compound; case; theory; remark; result
bare (110)-oriented molybdenum surface; ordered monolayer of the thiol C10H5F17S (R-SH → RS* + ½ H2, R = 1H,1H,2H,2H-perfluorodecyl), 2.86 molecules per square nanometre, with 1 in the computational cell; r²SCAN+rVV10 on rev-vdW-DF2 geometries; "this kind of calculation missed its lab check; such changes were mostly too negative"; work function shift relative to the uncoated surface -0.22 eV
bare (111)-oriented copper surface; ordered monolayer of the alkyne C20H38 (R-C≡CH → RCC* + ½ H2, R = octadecyl), 5.21 molecules per square nanometre, with 2 in the computational cell; BEEF-vdW on rev-vdW-DF2 geometries; "this kind of calculation missed its lab check; such changes were mostly too negative"; work function shift relative to the uncoated surface -1.79 eV
bare (0001)-oriented ruthenium surface; ordered monolayer of the amine C4H11N (R-NH2 → RNH2*, R = butyl), 3.97 molecules per square nanometre, with 1 in the computational cell; rev-vdW-DF2; "this kind of calculation missed its lab check; such changes were mostly too negative"; work function shift relative to the uncoated surface -2.71 eV
bare (110)-oriented tungsten surface; ordered monolayer of the thiol C11H24OS (R-SH → RS* + ½ H2, R = 11-hydroxyundecyl), 4.04 molecules per square nanometre, with 2 in the computational cell; optB88-vdW on rev-vdW-DF2 geometries; "this kind of calculation missed its lab check; such changes were mostly too negative; noisy by about 0.05 eV"; work function shift relative to the uncoated surface -1.66 eV
bare α-Al2O3(0001); ordered monolayer of the carboxylic acid C9H18O2 (R-COOH → RCOO* + H*, R = octyl, H* on a surface anion), 5.11 molecules per nm², 1 per cell; BEEF-vdW on rev-vdW-DF2 geometries; "this kind of calculation missed its lab check; such changes were mostly too negative"; ΔWF upon coating (vacuum-level offset, band bending not included) -0.33 eV
bare monoclinic WO3(001); ordered monolayer of the phosphonic acid C11H25O3P (R-PO(OH)2 → RPO3H* + H*, R = undecyl, H* on a surface anion), 3.69 molecules per nm², 2 per cell; r²SCAN+rVV10 on rev-vdW-DF2 geometries; "this kind of calculation missed its lab check; such changes were mostly too negative; protons moved, so the layer isn't quite the equation's product"; ΔWF upon coating (vacuum-level offset, band bending not included) -1.78 eV
bare (100) surface of TiN; ordered monolayer of the phosphonic acid C8H19O3P (R-PO(OH)2 → RPO3* + H2, R = octyl), 3.2 molecules per square nanometre, with 2 in the computational cell; optB88-vdW on rev-vdW-DF2 geometries; "this kind of calculation missed its lab check; such changes were mostly too negative; noisy by about 0.05 eV"; work function shift relative to the uncoated surface 0.78 eV
bare (111)-oriented rhodium surface; ordered monolayer of the thiol C12H26S (R-SH → RS* + ½ H2, R = dodecyl), 4.6 molecules per square nanometre, with 2 in the computational cell; optB88-vdW on rev-vdW-DF2 geometries; "this kind of calculation missed its lab check; such changes were mostly too negative; noisy by about 0.05 eV"; work function shift relative to the uncoated surface -1.70 eV
pristine m-HfO2(001); ordered monolayer of the amine C12H27N (R-NH2 → RNH2*, R = dodecyl), 3.79 molecules per square nanometre, with 1 in the computational cell; optB88-vdW on rev-vdW-DF2 geometries; "this kind of calculation missed its lab check; such changes were mostly too negative"; ΔWF upon coating (vacuum-level offset, band bending not included) -2.49 eV
bare (0001)-oriented cobalt surface; ordered monolayer of the sulfonic acid C18H38O3S (R-SO3H → RSO3* + ½ H2, R = octadecyl), 4.76 molecules per square nanometre, with 1 in the computational cell; r²SCAN+rVV10 on rev-vdW-DF2 geometries; "this kind of calculation missed its lab check; such changes were mostly too negative"; work function shift relative to the uncoated surface -2.09 eV
hydroxylated α-cristobalite SiO2(101) with 4.9 OH/nm² as single silanols; ordered monolayer of the aminosilane C16H21NSi (O-H* + R-SiMe2(NMe2) → O-SiMe2R* + HNMe2, R = biphenyl-4-yl), 2.45 molecules per square nanometre, with 2 in the computational cell; rev-vdW-DF2; "this kind of calculation missed its lab check; such changes were mostly too negative"; ΔWF upon coating (vacuum-level offset, band bending not included) -0.69 eV
bare Au(111); ordered monolayer of the phosphonic acid C12H27O3P (R-PO(OH)2 → RPO3* + H2, R = dodecyl), 3.43 molecules per nm², 1 per cell; BEEF-vdW on rev-vdW-DF2 geometries; "this kind of calculation missed its lab check; such changes were mostly too negative; without the herringbone reconstruction"; work function shift relative to the uncoated surface 0.23 eV
pristine m-ZrO2(-111); ordered monolayer of the phosphonic acid C18H39O3P (R-PO(OH)2 → RPO3H* + H*, R = octadecyl, H* on a surface anion), 4.51 molecules per square nanometre, with 2 in the computational cell; rev-vdW-DF2; "this kind of calculation missed its lab check; such changes were mostly too negative; a proton has passed between the heads, so the equation gives their average form"; ΔWF upon coating (vacuum-level offset, band bending not included) -1.05 eV
bare rutile SnO2(110); ordered monolayer of the thiol C12H26S (R-SH → RS* + H*, R = dodecyl, H* on a surface anion), 4.66 molecules per square nanometre, with 2 in the computational cell; optB88-vdW on rev-vdW-DF2 geometries; "this kind of calculation missed its lab check; sensitive to the slab's thickness; such changes were mostly too negative; the slab's gap closes, so charge may pass between its sides"; ΔWF upon coating (vacuum-level offset, band bending not included) -2.50 eV
bare (111)-oriented silver surface; ordered monolayer of the carboxylic acid C19H38O2 (R-COOH → RCOO* + ½ H2, R = octadecyl), 3.97 molecules per square nanometre, with 2 in the computational cell; rev-vdW-DF2; "this kind of calculation missed its lab check; such changes were mostly too negative"; work function shift relative to the uncoated surface -0.19 eV
bare (111) surface of Cu2O; ordered monolayer of the carboxylic acid C13H26O2 (R-COOH → RCOO* + H*, R = dodecyl, H* on a surface anion), 4.84 molecules per square nanometre, with 3 in the computational cell; r²SCAN+rVV10 on rev-vdW-DF2 geometries; "this kind of calculation missed its lab check; such changes were mostly too negative; a non-stoichiometric surface may be more stable; not every molecule is bonded to the surface; protons moved, so the layer isn't quite the equation's product; includes a rearrangement of the surface"; ΔWF upon coating (vacuum-level offset, band bending not included) -1.57 eV